First-principles data

ordered Mg0.25Zn0.75Se (No. 221); MS2 (remark: doubtful); DOS near EF (about ±0.2 eV) 0.179 states/eV per atom
ThGeSe (No. 139), -2.4% strain applied along the [100] axis; WC; DOS near EF (about ±0.2 eV) 0.179 states/eV per atom
niccolite (nickel monoarsenide); TPSS; DOS near EF (about ±0.2 eV) 0.543 states/eV per atom; mean Fermi speed 5.944 10⁵ m/s
PtNiTe2 (No. 160), (0001) in-plane biaxial strain of +1%; PBE+D3(BJ); DOS near EF (about ±0.2 eV) 0.527 states/eV per atom; mean Fermi speed 6.898 10⁵ m/s; ΔE vs. the undeformed cell 1.999 meV/atom; half-trace of the in-plane stress tensor (compression negative) 1.536 GPa
Hg2AsBr (No. 166); PBE; DOS near EF (about ±0.2 eV) 0.356 states/eV per atom; mean Fermi speed 6.124 10⁵ m/s
GaBSb2 (No. 160); PBEsol; DOS near EF (about ±0.2 eV) 0.061 states/eV per atom
AuCo4In3 (No. 187), 5 GPa; r2SCAN; DOS near EF (about ±0.2 eV) 0.870 states/eV per atom; spin polarisation near the Fermi level -65.73 %; max. atomic spin moment ms 2.102 Bohr magnetons
AuCu4In3 (No. 187); PBE+SOC; DOS near EF (about ±0.2 eV) 0.328 states/eV per atom
ScNi2 (No. 227); rSCAN; DOS near EF (about ±0.2 eV) 0.680 states/eV per atom
ordered Mg0.2Cd0.8Ag (No. 123); TPSS; DOS near EF (about ±0.2 eV) 0.253 states/eV per atom
TaTiCN (P4/mmm), +5.4% shear strain between [001] and [100]; TPSS; DOS near EF (about ±0.2 eV) 0.345 states/eV per atom; mean Fermi speed 7.884 10⁵ m/s; ΔE vs. the undeformed cell 14.90 meV/atom; shear component of the stress tensor 8.594 GPa
BiVO2Se2 (No. 65); optB88-vdW; DOS near EF (about ±0.2 eV) 0.554 states/eV per atom; spin polarisation near the Fermi level 30.15 %; max. atomic spin moment ms 0.849 Bohr magnetons
WC-type molybdenum mononitride; PBE; DOS near EF (about ±0.2 eV) 0.562 states/eV per atom; mean Fermi speed 6.114 10⁵ m/s; energy relative to the NiAs-type phase 86.53 meV/atom
CsCl-type ScAl, -1.5% biaxial strain parallel to (001), zero out-of-plane strain; PW91; DOS near EF (about ±0.2 eV) 0.387 states/eV per atom; mean Fermi speed 4.442 10⁵ m/s
ordered NiSe0.5Te0.5 (No. 164), at the lattice parameters of Cr2SeTe; SCAN (remark: doubtful); DOS near EF (about ±0.2 eV) 0.749 states/eV per atom
Au2AgInSn (No. 187); PBEsol; DOS near EF (about ±0.2 eV) 0.346 states/eV per atom
Mg2Ni3Ga (No. 166); PBE; DOS near EF (about ±0.2 eV) 0.464 states/eV per atom
CdZn3B (No. 191), 6 GPa; PBEsol (remark: doubtful); DOS near EF (about ±0.2 eV) 0.269 states/eV per atom
Zr2InS3 (No. 164), 0.5 GPa; PBE+SOC; DOS near EF (about ±0.2 eV) 0.475 states/eV per atom
SrBeTiPb2 (P4/nmm), +1.5% biaxial strain in the (001) plane; MS2 (remark: doubtful); DOS near EF (about ±0.2 eV) 0.510 states/eV per atom; max. atomic spin moment ms 1.282 Bohr magnetons
TlGaBi2 (No. 123), 3 GPa; revPBE (remark: doubtful); DOS near EF (about ±0.2 eV) 0.448 states/eV per atom
ordered LaSe0.75S0.25 (No. 221), at the lattice parameters of Lu4Se3S; r2SCAN; DOS near EF (about ±0.2 eV) 0.414 states/eV per atom; Hill shear modulus 48.64 GPa; Young's modulus (Voigt–Reuss–Hill average) 135.5 GPa; c11 529.3 GPa; c12 52.48 GPa; c44 0.84 GPa
Sn2BiBr (No. 38), 1.5 GPa; r2SCAN; DOS near EF (about ±0.2 eV) 0.404 states/eV per atom; mean Fermi speed 6.821 10⁵ m/s
YbPdBi (F-43m); PBE; DOS near EF (about ±0.2 eV) 0.759 states/eV per atom; mean Fermi speed 4.282 10⁵ m/s
YHf2Ta (No. 25); SCAN; DOS near EF (about ±0.2 eV) 0.882 states/eV per atom
MnFeCoNi5 (No. 123), at the lattice parameters of MnFePtNi5; r2SCAN (remark: doubtful); DOS near EF (about ±0.2 eV) 0.632 states/eV per atom; spin polarisation near the Fermi level -54.68 %
HfTiN (Pmn21), -1.2% biaxial strain in the (010) plane; PBEsol; DOS near EF (about ±0.2 eV) 0.459 states/eV per atom; ΔE vs. the undeformed cell 3.476 meV/atom; half-trace of the in-plane stress tensor (compression negative) -3.271 GPa
MnBiInTe4, sheet; RPBE; DOS near EF (about ±0.2 eV) 0.212 states/eV per atom; spin polarisation near the Fermi level 48.85 %; max. atomic spin moment ms 4.089 Bohr magnetons
BaRu2P2 (No. 139); RPBE; DOS near EF (about ±0.2 eV) 0.345 states/eV per atom
TaVSe5 (No. 107), 4 GPa; SCAN; DOS near EF (about ±0.2 eV) 0.569 states/eV per atom
ordered AuGaS0.5Se1.5 (No. 156); r2SCAN+rVV10; DOS near EF (about ±0.2 eV) 0.321 states/eV per atom
Ag2I3 (No. 167); r2SCAN; DOS near EF (about ±0.2 eV) 1.080 states/eV per atom